r²SCAN+rVV10 run on CoCl2(10-14) with one added CoCl2 unit, ligand transfer Cl* + Al(CH3)3 → CH3* + AlCl(CH3)2, which hands CH3 to the added Co atom (originally bonded to 4 Cl), 1.49 nm² cell (remark: the saddle covers only part of the step) finished: carbon-cobalt distance in the transition-state geometry, for the bond that forms = 2.76 Å, aluminum-chlorine distance in the transition-state geometry, for the bond that forms = 2.39 Å, r(Al-C) at the TS, bond broken = 1.99 Å, r(Cl-Co) at the TS, bond broken = 2.21 Å, minimum possible magnitude of the TS imaginary frequency = 109 cm-1
PBEsol ΔSCF on HSE06 geometries run on Si3N4/Al0.25Ga0.75N stack with interfaces on the polar Al0.25Ga0.75N faces, N atom (bonded to 3 Si at 1.71 to 1.77 Å; 5.1 Å from the defect's centre; 3.9 Å into the amorphous Si3N4 from the interface at the metal face (0001) of Al0.25Ga0.75N) at an N vacancy (charge +1; 1.2 Å into the amorphous Si3N4 from the interface at the metal face (0001) of Al0.25Ga0.75N) in a stack (remark: atoms' shifts narrowly missed their lab check; one small model of the interface; includes this model's interface dipole) finished: N 1s core-level shift (CLS) from the mean binding energy inside the Al0.25Ga0.75N in the absence of the defect = 0.37 eV, N 1s ΔBE (initial-state part, ref. mean BE inside Al0.25Ga0.75N without the defect) = -0.33 eV, contribution of final-state effects to the nitrogen 1s XPS peak shift from the mean position inside the Al0.25Ga0.75N without the defect = 0.70 eV
optB88-vdW//rev-vdW-DF2 run on reaction Ir(MeCp)(cod)* → Ir(cod)* + (MeCp)* on Ir(211) precovered with 5.5 H per nm², 1.82 nm² cell, cod: 1,5-cyclooctadiene (remark: the same calculation in rev-vdW-DF2 missed its lab check on clean surfaces' barriers; an adsorbate's ring lies on the surface, and has nearly left its metal) finished: ETS − EIS, with the adsorbed reactant as initial state = 0.02 eV
r²SCAN on HSE06 geometries run on m-ZrO2, Hf_{Zr}–N_{O}, charge +2, spin 1/2, on the O site with 3 Zr at a mean 2.09 Å, about C1 symmetry, nucleus: Hf with 6 O at 2.06 to 2.25 Å and 1 N at 2.24 Å, part of the defect, 2.24 Å from the atom with the most spin (remark: the isotropic part lacks core polarization) finished: isotropic component of the ¹⁷⁷Hf hyperfine tensor = -17.7 MHz, axial part (A∥ − A_iso)/2 of the ¹⁷⁷Hf hyperfine tensor = -0.88 MHz
B3LYP-D4/C-PCM run on cleavage of the Mo–O bond by H3PO4 in water for the MoO2(OH)-OMoO2OH cluster model of MoO3, no additional explicit waters, 1 M etchant, path with the incoming group binding the metal first (remark: this method missed its lab check; the metal has fewer neighbors than in many solids, so may react far more easily than its film; the metal may hold too few waters; ωB97M-V's barriers on metals are below measured ones; forms with a further bridge, which can be much lower, were left out) finished: Gibbs free energy increase at 25 °C between the two points that define the ωB97M-V barrier = 33.1 kJ/mol
r²SCAN with half a core hole run on amorphous InGaZnO4 with a low mass density of 4.75 g cm⁻³, O atom (neighbours Ga at 1.87 Å (which has 4 O), In at 2.09 Å (6 O), In at 2.12 Å (5 O)), defect-free, melt-quenched sample 5, broadened by 1 eV, energy scale aligned to the experimental peak of ZnO (remark: such values missed their lab check; a learned potential made the glass) finished: oxygen K-edge photoabsorption onset (defined by σ reaching 0.25 Mb) = 531.53 eV, intensity-weighted mean energy of the O K-edge absorption (528–548 eV) = 538.83 eV, photon energy of the 1st of 4 absorption maxima at the oxygen K edge = 533.2 eV, E_peak (O K-edge XAS, 2nd of 4 peaks) = 536.0 eV, O K-edge absorption peak energy (3rd of 4 peaks) = 538.1 eV, 4th peak energy in O K-XANES (of 4 peaks) = 546.6 eV
r²SCAN with half a core hole run on a-In–Ga–Zn–O with cation ratio In:Ga:Zn = 2:1:1, O atom (neighbours Zn at 1.98 Å (which has 5 O), In at 2.07 Å (6 O), In at 2.15 Å (7 O), In at 2.28 Å (6 O)), defect-free, melt-quenched sample 8, broadened by 1 eV, energy scale aligned to the experimental peak of ZnO (remark: such values missed their lab check; a learned potential made the glass) finished: oxygen K-edge photoabsorption onset (defined by σ reaching 0.25 Mb) = 531.86 eV, intensity-weighted mean energy of the O K-edge absorption (528–548 eV) = 538.70 eV, photon energy of the 1st of 2 absorption maxima at the oxygen K edge = 533.8 eV, E_peak (O K-edge XAS, 2nd of 2 peaks) = 538.5 eV
RPBE on r²SCAN geometries run on Al3Ni2 (P-3m1), silicon diffusion by exchange with a vacancy, substitutional on the Ni site, paired with a Ni vacancy, chemical potentials limited by the elemental phases or spontaneous vacancy formation, competing compounds neglected (remark: the same calculation in r2SCAN missed its lab check; the whole cell distorts, so it may depend on the cell's size; an upper bound; diffusion in real samples may be far faster) finished: Ea for diffusion, equilibrium cv, Ni-rich = 4.30 eV, Ea for diffusion, equilibrium cv, Al-rich = 2.81 eV
r2SCAN meta-GGA run on In2O3 in the amorphous state, O atom (of a hydroxyl; neighbours In at 2.15 Å (which has 6 O), In at 2.20 Å (6 O), In at 2.29 Å (6 O); H at 0.978 Å; 0.98 Å from the defect) at interstitial H (charge -1; as a hydroxyl; nearest metals In at 2.6 Å, In at 2.7 Å, In at 2.7 Å, In at 2.7 Å and In at 2.9 Å) (remark: not checked against measurements; a learned potential made the glass; it may ionize in a larger cell; metals trap two of the electrons, and in HSE06 such forms are almost never as stable as charge +1; without the cell's charged background, about 0.2 eV higher per unit of positive charge; with the core hole its sign may differ) finished: ΔEB(O 1s, initial state) with respect to the pristine-film O average = 1.09 eV, initial-state O 1s core-level shift (CLS) from the same atom's binding energy in the pristine structure = 0.95 eV
rev-vdW-DF2//r²SCAN+rVV10 run on Ge(111) covered by 1 ML H (one per top Ge atom), etch step (*Ge)GeBr3 + H(g) → *Ge• + GeHBr3(g) (H• breaking the last Ge-Ge back bond), 1.25 nm² surface cell (remark: r2SCAN+rVV10 missed its lab check on barriers; no saddle was found; semilocal DFT tends to lower or remove radicals' barriers) finished: overall activation energy with desorption included, taken as the largest climb from any state to a later one = 0.37 eV
r²SCAN ΔSCF on r²SCAN+rVV10 geometries run on clean (101)-oriented anatase-type TiO2 surface, surface Ti atom (bonded to 5 O, and to Cl of the adsorbate; 0.8 Å below the adsorbate-free surface's top heavy atom; one of 2 alike) beside reacted SiCl4 (split into Cl3Si (on O and Ti) and Cl (on Ti)), θ = 0.86 nm⁻² (remark: its lab check passed, but had no case like this; other products may be lower; less sure for a transition metal in a compound) finished: Ti 2p3/2 binding energy shift relative to the substrate peak = -0.18 eV, initial-state contribution to the substrate-referenced titanium 2p3/2 binding-energy shift = -0.37 eV, final-state term of ΔEB(Ti 2p3/2) relative to the substrate peak = 0.19 eV
transition-state theory on rev-vdW-DF2 run on isolated Cl adatom on siloxane-terminated α-quartz SiO2(0001) (remark: the same calculation in r2SCAN+rVV10 missed its lab check on barriers; the prefactor is assumed, and may be tenfold off) finished: single-path hopping rate in the most favourable direction at 25 °C = 1.7e+11 s⁻¹
HSE06 on r²SCAN geometries run on amorphous ternary oxide containing gallium and zinc in a mole ratio of 1 to 2, O atom (bonded to 2 Ga and 2 Zn; 3.79 Å from the defect) at an O vacancy holding one H (charge +1; as H on metal; the missing O was bonded to 4 Zn; nearest metals Zn at 1.7 Å, Zn at 2.0 Å, Zn at 2.2 Å, Zn at 2.7 Å and Zn at 3.2 Å) (remark: such values missed their lab check; a learned potential made the glass) finished: C_Q(¹⁷O) = -3.54 MHz
LDA + Landauer transport run on Co-doped (21-31) twin boundary in hcp Ru, taking the place of ruthenium atoms, 1.07 solute atoms per square nanometre (remark: the same calculation in r2SCAN missed its lab check on pure metals' clean boundaries; what a magnetic solute adds depends strongly on the functional; the functionals differ on the solute's moment; may not be converged; its magnetic state is unsure) finished: RA_↑ = 1.52 fΩ m², AR_↓ = 1.52 fΩ m²
HSE06 hybrid DFT run on α-BeO, point defect Re_{Be}, each chemical potential set to the energy per atom of the pure element (remark: a hybrid suits this metal reservoir poorly; not checked against measurements) finished: E_form at the VBM (q = 0) = 11.45 eV, E_form at the VBM (q = -1) = 17.91 eV, E_form at the VBM (q = -3) = 33.39 eV, E_form at the VBM (q = -4) = 41.90 eV
ωB97M-V/C-PCM//B3LYP-D4 run on cleavage of the Si–O bond by aqueous HF2⁻ in the Si(OH)2F-OSiH3 cluster model of SiO2, 2 extra explicit H2O, [etchant] = 1 M, associative pathway (remark: this method missed its lab check; no saddle was found, so a constrained structure stands in for it) finished: relative Gibbs energy of TS3 (Si-O scission, 25 °C, separated reactants = 0) = 29.3 kJ/mol